Simulation summary

According to GGA-PBE, Al₄Ag (space group No. 187) has a density of states within about 0.4 eV of the Fermi level of 0.357 states/eV per atom.

At the GGA-PBE level, As substituting for Ge (site 2 of 2) in Hf6Ni16Ge7 (space group Fm-3m) (1 in 7) shows a density of states within about 0.4 eV of the Fermi level of 0.568 states/eV per atom.

According to r²SCAN, a neutral Ag self-interstitial (Agᵢ) in 2H-Ag (36-atom simulation cell, -0.75% equibiaxial strain parallel to (0001)) (remark: doubtful) has a density of states within about 0.4 eV of the Fermi level of 0.286 states/eV per atom.

According to r²SCAN, a Sb-for-Si substitution (SbSi) (next to 3 Ge, 2 Si and 5 Ti) in ordered TiGe₀.₇₅Si₁.₂₅ (space group No. 5) (20% Sb-doped) has a density of states within about 0.4 eV of the Fermi level of 0.312 states/eV per atom.

According to LDA, sudburyite (PdSb) (space group P63/mmc) has a density of states within about 0.4 eV of the Fermi level of 0.471 states/eV per atom.

According to r²SCAN, a neutral Cu interstitial in Cu (space group Fm-3m) (27-atom cell) has a density of states within about 0.4 eV of the Fermi level of 0.303 states/eV per atom.

At the GGA-PBEsol level, a neutral Sb antisite on the Co site (SbCo) (12-fold site) in Co₂Sb (space group No. 129) (24-atom supercell) shows a density of states within about 0.4 eV of the Fermi level of 1.264 states/eV per atom and a largest spin moment on one atom of 0.889 μB.

At the GGA-PBEsol level, MoV₄Ta (space group No. 216) shows a density of states within about 0.4 eV of the Fermi level of 0.695 states/eV per atom.

According to GGA-PBE, a neutral vacancy on the Ni sublattice (VNi) in NiCeAs (space group No. 194) (24-atom supercell) (remark: doubtful) has a density of states within about 0.4 eV of the Fermi level of 1.713 states/eV per atom and a spin polarisation near the Fermi level of 60.74 %.

At the GGA-PBE level, a neutral N interstitial (Nᵢ) in C11b WSi₂ (27-atom supercell) shows a density of states within about 0.4 eV of the Fermi level of 0.162 states/eV per atom.

At the GGA-PBEsol level, NbTiHfN₃ (space group No. 107) shows a density of states within about 0.4 eV of the Fermi level of 0.353 states/eV per atom.

According to GGA-PBEsol, a neutral Hg self-interstitial (Hgᵢ) in HgMg₂ (space group No. 62) (24-atom supercell) has a density of states within about 0.4 eV of the Fermi level of 0.331 states/eV per atom.

At the GGA-PBEsol level, Si substituting for Al (next to 6 Al, 3 Cu and 3 Rh) in RhCu2Al2 (space group R3m) (7.14% Si) shows a density of states within about 0.4 eV of the Fermi level of 0.472 states/eV per atom.

According to GGA-PBE, a neutral W antisite on the Nb site (WNb) (site 1 of 2) in ordered NbWS₀.₅Se₃.₅ (space group No. 156) (48-atom supercell) has a density of states within about 0.4 eV of the Fermi level of 0.348 states/eV per atom.

According to AM05, MoP (space group P3m1) (under +1.2% of biaxial strain in the (0001) plane) has a density of states within about 0.4 eV of the Fermi level of 0.403 states/eV per atom.

At the vdW-DF-cx level, BiPt₄Sb₇ (space group No. 146) shows a density of states within about 0.4 eV of the Fermi level of 0.213 states/eV per atom.

According to LAK, a Bi-for-Ge substitution (BiGe) (site 2 of 6) in PbSi₅Ge₆ (space group No. 156) (substitution level 1/18) has a density of states within about 0.4 eV of the Fermi level of 0.177 states/eV per atom.

At the GFN1-xTB (tight binding) level, TiSe (space group P63/mmc) shows a density of states within about 0.4 eV of the Fermi level of 3.272 states/eV per atom.

According to optB88-vdW, W₂Zr (space group No. 227) has a density of states within about 0.4 eV of the Fermi level of 0.508 states/eV per atom.

At the GGA-PBE level, a Pd-for-Ni substitution (PdNi) (16-fold site) in C15b Ni₅Hf (substitution level 1/20) (remark: doubtful) shows a density of states within about 0.4 eV of the Fermi level of 1.054 states/eV per atom.

At the r²SCAN level, Hf₄CN₃ (space group No. 65) shows a density of states within about 0.4 eV of the Fermi level of 0.258 states/eV per atom.

According to WC, an Au-for-Ni substitution (AuNi) in MgNi (space group No. 221) (substitution level 1/16) has a density of states within about 0.4 eV of the Fermi level of 0.493 states/eV per atom.

According to r²SCAN, Ti₂ZrN₃ (space group No. 12) has a density of states within about 0.4 eV of the Fermi level of 0.388 states/eV per atom.

According to LDA, L10 NiCo has a density of states within about 0.4 eV of the Fermi level of 1.144 states/eV per atom, a spin polarisation near the Fermi level of -68.16 % and a largest spin moment on one atom of 1.645 μB. As measured, NiCo (Fm-3m) has an ordered moment of 1.8 μB (for Co, neutron diffraction).

According to SCAN, a neutral vacancy on the O sublattice (VO) (site 4 of 4) in Nb₂HfBa₃O₉ (space group No. 123) (30-atom supercell) has a density of states within about 0.4 eV of the Fermi level of 0.320 states/eV per atom.

According to r²SCAN, Al₇Cu₂Co₂Ru₄ (space group No. 8) has a density of states within about 0.4 eV of the Fermi level of 0.424 states/eV per atom, a spin polarisation near the Fermi level of -21.83 % and a largest spin moment on one atom of 2.221 μB.

At the GGA-PBE level, a neutral As antisite on the Fe site (AsFe) (9-fold site) in tetragonal Fe₂As (space group No. 129) (24-atom supercell) shows a density of states within about 0.4 eV of the Fermi level of 0.954 states/eV per atom, a spin polarisation near the Fermi level of -42.73 %, a net spin moment of the cell of 22.28 μB and a largest spin moment on one atom of 2.545 μB.

At the GGA-PBEsol level, a Cu-for-Pd substitution (CuPd) in BiPd₄Ba₂As₃ (space group No. 107) (12.5% Cu-doped) shows a density of states within about 0.4 eV of the Fermi level of 0.427 states/eV per atom.

At the TPSS level, NiCo₄Si₁₀ (space group No. 166) shows a density of states within about 0.4 eV of the Fermi level of 0.267 states/eV per atom.

At the r²SCAN level, ordered In₀.₅Ga₀.₅B₃N₂P₂ (space group No. 8) shows a density of states within about 0.4 eV of the Fermi level of 0.103 states/eV per atom.

At the LDA level, an Al-for-Fe substitution (AlFe) in CoFeB₂ (space group No. 31) (12.5% Al-doped) shows a density of states within about 0.4 eV of the Fermi level of 0.580 states/eV per atom, a spin polarisation near the Fermi level of -21.86 %, a net spin moment of the cell of 2.73 μB and a largest spin moment on one atom of 0.883 μB.

According to LDA, a Cl-for-Te substitution (ClTe) in NiTeSe (space group No. 156) (substitution level 1/9) has a density of states within about 0.4 eV of the Fermi level of 0.503 states/eV per atom.